First-principles data

Sc24Rh8CO7 (space group P2/m) (no spin) was studied in r2SCAN, where its density equals 5.21 g/cm³, its cohesive energy equals 5.76 eV/atom and its states at Fermi level equals 0.667 per eV per atom.
Chevrel-phase PrMo6S8 was studied in r2SCAN, where its density equals 5.77 g/cm³, its energy above competing phases equals -52 meV/atom and its states at Fermi level equals 0.40 per eV per atom.
Within r2SCAN, HfTiW4 (space group #216) is found to have a density of 15.10 g/cm³, an energy above competing phases of 60 meV/atom, a cohesive energy of 7.23 eV/atom and a states at Fermi level of 0.36 per eV per atom.
Within r2SCAN, InGa2N3 (space group #186) is found to have a density of 6.44 g/cm³, an energy above competing phases of 76 meV/atom and a cohesive energy of 4.13 eV/atom.
TiNbN2 (space group #123) was studied in r2SCAN+rVV10, where its density equals 6.94 g/cm³, its energy above competing phases equals 116 meV/atom, its cohesive energy equals 6.92 eV/atom and its states at Fermi level equals 0.43 per eV per atom.
Ca3ScCrO6 (space group #167) was studied in r2SCAN, where its density equals 3.96 g/cm³, its energy above competing phases equals 15 meV/atom and its cohesive energy equals 6.00 eV/atom.
Within r2SCAN+rVV10, Zr3GeTe3 (space group #160) is found to have a density of 6.67 g/cm³, an energy above competing phases of 120 meV/atom, a cohesive energy of 5.15 eV/atom and a states at Fermi level of 0.64 per eV per atom.
Within r2SCAN+rVV10, BaCu4Al8 (space group I4/mmm) is found to have a density of 4.88 g/cm³, an energy above competing phases of 54 meV/atom, a cohesive energy of 3.96 eV/atom and a states at Fermi level of 0.23 per eV per atom.
Within r2SCAN+rVV10, HgCdTe2 (space group #115) is found to have a density of 6.80 g/cm³, an energy above competing phases of 5 meV/atom and a cohesive energy of 2.10 eV/atom.
Within r2SCAN+rVV10, Ta2GaC MAX phase (space group P63/mmc) is found to have a density of 13.10 g/cm³, an energy above competing phases of -7 meV/atom, a cohesive energy of 7.45 eV/atom and a states at Fermi level of 0.37 per eV per atom. Measurements on Ta2GaC (P63/mmc) find a density of 13.05 g/cm³ (theoretical density from lattice parameters).
Hg4TeS3 (space group #31) was studied in r2SCAN+rVV10, where its density equals 7.70 g/cm³, its energy above competing phases equals 46 meV/atom, its cohesive energy equals 2.01 eV/atom and its states at Fermi level equals 0.00 per eV per atom.
Within r2SCAN, TiF (space group #225) is found to have a density of 4.26 g/cm³, a cohesive energy of 4.28 eV/atom and a states at Fermi level of 0.656 per eV per atom.
Within r2SCAN+rVV10, Zn2TeSe (space group #115) is found to have a density of 5.56 g/cm³, an energy above competing phases of 25 meV/atom and a cohesive energy of 2.80 eV/atom.
Within r2SCAN+rVV10, ScSbSe3 (space group #11) is found to have a density of 4.99 g/cm³, an energy above competing phases of 46 meV/atom and a cohesive energy of 4.11 eV/atom.
Within r2SCAN, LiBaSb (space group #62) is found to have a density of 4.74 g/cm³, an energy above competing phases of 10 meV/atom and a cohesive energy of 3.19 eV/atom.
BaTi4O9 (space group #59) was studied in r2SCAN, where its density equals 4.50 g/cm³, its energy above competing phases equals 9 meV/atom and its cohesive energy equals 6.68 eV/atom. In the lab, it shows a density of 4.522 g/cm³ (orthorhombic, calculated from X-ray cell).
Within PBEsol, TiTa2Nb2 (space group I4/mmm) is found to have a density of 11.41 g/cm³, an energy above competing phases of 46 meV/atom and a states at Fermi level of 1.86 per eV per atom.
Within r2SCAN, L12 Cu3Al is found to have a density of 7.50 g/cm³, an energy above competing phases of 12 meV/atom, a cohesive energy of 4.01 eV/atom and a states at Fermi level of 0.28 per eV per atom.
LuScRu2 (space group Fm-3m) was studied in PBEsol, where its density equals 10.43 g/cm³, its energy above competing phases equals 16 meV/atom and its states at Fermi level equals 0.95 per eV per atom.
Ba3Pd2Zn7 (space group #139) was studied in r2SCAN, where its density equals 5.60 g/cm³, its energy above competing phases equals 124 meV/atom, its cohesive energy equals 2.33 eV/atom and its states at Fermi level equals 0.57 per eV per atom.
SrRhO3 (space group Pnma) was studied in r2SCAN, where its density equals 6.53 g/cm³, its energy above competing phases equals 19 meV/atom, its cohesive energy equals 4.99 eV/atom and its states at Fermi level equals 0.41 per eV per atom.
Within r2SCAN, 15R-ZnS is found to have a density of 4.13 g/cm³, an energy above competing phases of -598 meV/atom and a cohesive energy of 3.18 eV/atom. Experimentally, ZnS (phase not stated) has a cohesive energy of 615.51 kJ/mol (enthalpy of atomisation at 298.15 K). Experimentally, ZnS (wurtzite, P63mc) has a density of 4.1 g/cm³ (300 K).
Cu2CdGeS4 (space group #7) was studied in r2SCAN, where its density equals 4.61 g/cm³, its energy above competing phases equals 9 meV/atom and its cohesive energy equals 3.57 eV/atom. Experimentally, Cu2CdGeS4 (orthorhombic, Pmn21) has a density of 4.6067 g/cm³ (from X-ray cell).
Within r2SCAN, MgPd14Ga (space group #123) is found to have a density of 11.05 g/cm³, an energy above competing phases of 16 meV/atom, a cohesive energy of 4.12 eV/atom and a states at Fermi level of 1.13 per eV per atom.